First-principles data

| Formula | Space group | Theory | Volume [Å³/atom] |
|---|---|---|---|
| cubic SrHfO3 | Pm-3m | DFT-PBEsol | 13.8 |